{"formula": "BaHfBi2", "sg": "R-3m", "case": "-1% biaxial strain in the (0001) plane", "xc": "MS-PBEl", "atomic volume [Å³ per atom]": 33}